DFT results

PBE gives BaNiBN in P4/nmm an E_form of -0.58 eV atom⁻¹.
r2SCAN predicts that CsC2N3 in Ima2 has a crystallographic density Dx of 2.60 g/cm3 and a cohesive energy (E_coh) of 5.15 eV atom⁻¹.
r2SCAN+rVV10 predicts that V8O7Cl2 in P-3m1 has a maximum on-site magnetic moment of 2.09 μB, a volume magnetization μ0M of 0.00 T and a min(E_non-FM) − EFM of -443 meV per magnetic atom.
an independent-particle absorption spectrum (r2SCAN, shifted to HSE06's gap) gives the lithium gold sulfide Li3AuS2 in P42/mcm (gap: HSE06, wavelength: 1550, thickness: 500) a calculated absorption onset relative to the band gap of 0.61 eV, a spread in the absorption edge across light polarizations of 0.28 eV, an absorption coefficient at 1550 nm of 0.00 per μm, a photovoltaic efficiency limit for an absorber thickness of 500 nm of 1.6 %, a n at 1550 nm of 2.26 and a birefringence value (Δn) at λ = 1550 nm of 0.002.
r2SCAN+rVV10 predicts that Cs3Sb in P63/mmc has a calculated energy band gap of 0.28 eV. When Cs3Sb (phase not stated) is measured, the band gap is 1.6 eV (direct).
r2SCAN gives NiMnSe2 in C2 an energy separation between spin-up and spin-down conduction band minima of 1.23 eV.
HSEsol gives the sodium copper beryllium arsenide Na2CuBe3As3 in Imm2 a calculated energy band gap of 1.06 eV.
r2SCAN predicts that SrGeP2 in I-4m2 has a crystallographic density Dx of 4.08 g/cm3, an energy relative to the most stable decomposition products of 192 meV atom⁻¹ and a cohesive energy (E_coh) of 3.66 eV atom⁻¹.
r2SCAN gives the rubidium copper scandium fluoride Rb2Cu3ScF12 in P1 an E_form of -2.65 eV atom⁻¹.
r2SCAN+U gives KTi2ICl4 in C2/m a mean atomic volume of 29.4 A^3/atom.
rev-vdW-DF2 gives CdI2-type TiBr2 in P-3m1 a maximum on-site magnetic moment of 1.27 μB, a volume magnetization μ0M of 0.00 T, an absolute value of the spin polarization at EF of 0.0 % and a min(E_non-FM) − EFM of -73 meV per magnetic atom.
PBE predicts that the sodium chloride NaCl has a magnetic moment per atom of 0.00 Bohr magnetons per atom.
r2SCAN+U predicts that o-LiMnO2 has a volume expansion on Li insertion, relative to the empty host of 16.0 %, an average open-circuit voltage (OCV) for full lithium removal of 3.74 V, a binding energy averaged over all Li atoms in the crystal of 3.74 eV atom⁻¹, an energy above competing phases after complete Li removal of 193 meV atom⁻¹ and an energy relative to competing phases after complete removal of lithium of 193 meV atom⁻¹.
r2SCAN gives cubic CsClO4 in F-43m an E_form of -0.74 eV atom⁻¹. In experiments on CsClO4 (Pnma), the formation enthalpy is -443.1 kJ/mol, or -0.7654 eV/atom (298 K).
a test of r2SCAN's magnetic order (no splitting calculated) predicts that NiTeO4 in P21/c has a HSE06 mean altermagnetic band splitting of 0.000 eV.
r2SCAN+rVV10 predicts that Ni2Ta6C3S6 in P-3m1 has an E_form of -0.88 eV atom⁻¹.